Simulation summary

Compound, Case, Method, Remark, Mean energy of the lowest Ti d level in the conduction band (above the valence band edge) [eV], Bottom of the lowest Ti d level in the conduction band (above the valence band edge) [eV], Top of the lowest Ti d level in the conduction band (above the valence band edge) [eV], Filling of the lowest Ti d level in the conduction band [%], Share on Ti of the lowest Ti d level in the conduction band [%]
"Ti-doped ZnO (P63mc, 2.78% of Zn sites substituted, 1.2×10²¹ cm⁻³)", "periodically repeated neutral dopants, lattice constants fixed at the undoped r2SCAN values, no SOC", r2SCAN, not checked against measurements, 2.94, 2.84, 2.96, 1, 75
SnO2 (P42/mnm) with Ti on 3.12% of the Sn sites (8.6×10²⁰ cm⁻³), "periodic array of neutral dopants, at the undoped r2SCAN lattice, no spin-orbit coupling", HSE06 on r2SCAN geometries, not checked against measurements, 4.28, 4.25, 4.29, 0.0, 80
"Ti-doped SnO2 (P42/mnm, 6.25% of Sn sites substituted, 1.7×10²¹ cm⁻³)", "periodically repeated neutral dopants, lattice constants fixed at the undoped r2SCAN values, no SOC", HSE06 on r2SCAN geometries, not checked against measurements, 4.23, 4.12, 4.29, 0.0, 62
"Ti-doped SnO2 (P42/mnm, 4.17% of Sn sites substituted, 1.1×10²¹ cm⁻³)", "periodically repeated neutral dopants, lattice constants fixed at the undoped r2SCAN values, no SOC", TASK on r2SCAN geometries, not checked against measurements, 3.38, 3.35, 3.39, 0.0, 84